Calculated properties

Calculations on the (10-11) face of Al3Co2 (space group R-3m, No. 166) (7.1 Å thin film) with DFT-r2SCAN yield a mean distance to the closest neighbouring atom of 2.394 Å, an extent of the slab's atomic coordinates along the surface normal of 5.881 Å and a min. internuclear distance of 2.326 Å.
Calculations on the (110) face of AgC2Rb (space group P4/mmm, No. 123) (15.8 Å thin film) with DFT-HSE06 yield a mean distance to the closest neighbouring atom of 1.938 Å, an extent of the slab's atomic coordinates along the surface normal of 12.88 Å and a min. internuclear distance of 1.237 Å.
Calculations on the (11-20) face of C2HfS2Sc3 (space group P3m1, No. 156) (8.5 Å thin film) with DFT-r2SCAN yield a mean distance to the closest neighbouring atom of 2.281 Å, an extent of the slab's atomic coordinates along the surface normal of 7.549 Å and a min. internuclear distance of 2.140 Å.
With DFT-r2SCAN, we obtain for the (11-20) face of AlAs2B3P2 (space group P3m1, No. 156) (8.4 Å thin film) a mean distance to the closest neighbouring atom of 2.020 Å, an extent of the slab's atomic coordinates along the surface normal of 8.188 Å and a min. internuclear distance of 1.848 Å.
With DFT-r2SCAN, we obtain for the (001) surface of Pb3SeTe2 (space group Immm) (6.7 Å film) a mean distance to the closest neighbouring atom of 3.103 Å, an extent of the slab's atomic coordinates along the surface normal of 4.545 Å and a min. internuclear distance of 2.997 Å.
Calculations on the (110) face of Mg3Sr4Zn2 (space group C2/m, No. 12) (17.0 Å thin film) with DFT-r2SCAN yield a mean distance to the closest neighbouring atom of 3.062 Å, an extent of the slab's atomic coordinates along the surface normal of 16.73 Å and a min. internuclear distance of 2.744 Å.
With DFT-r2SCAN, we obtain for the (110) face of FeHfMgSc (space group P4mm, No. 99) (6.5 Å thin film) a mean distance to the closest neighbouring atom of 2.687 Å, an extent of the slab's atomic coordinates along the surface normal of 4.709 Å and a min. internuclear distance of 2.486 Å.
With DFT-PBEsol, we obtain for the (010) face of CoNiRu (space group Pmm2, No. 25) (8.9 Å thin film) a mean distance to the closest neighbouring atom of 2.431 Å, an extent of the slab's atomic coordinates along the surface normal of 7.104 Å and a min. internuclear distance of 2.367 Å.
With DFT-PBEsol, we obtain for the (11-20) face of MgS3Y2 (space group P-3m1, No. 164) (7.6 Å thin film) a mean distance to the closest neighbouring atom of 2.549 Å, an extent of the slab's atomic coordinates along the surface normal of 6.083 Å and a min. internuclear distance of 2.450 Å.
Calculations on a (001) film of ZrS2 (about 13 Å thick, with Te for the outermost S) with DFT-PBEsol yield a mean distance to the closest neighbouring atom of 2.533 Å, a thickness between the outermost atoms of 11.99 Å and a dNN between a substituted site and the rest of the film of 2.845 Å.
Calculations on the (010) face of Cd3S3TeZn (space group Cm, No. 8) (4.1 Å thin film) with DFT-HSE06 yield a mean distance to the closest neighbouring atom of 2.405 Å, an extent of the slab's atomic coordinates along the surface normal of 3.149 Å and a min. internuclear distance of 2.257 Å.
Calculations on the (010) face of CaGaLiN2 (space group P21/c, No. 14) (3.4 Å thin film) with DFT-HSE06 yield a mean distance to the closest neighbouring atom of 1.952 Å, an extent of the slab's atomic coordinates along the surface normal of 2.396 Å and a min. internuclear distance of 1.837 Å.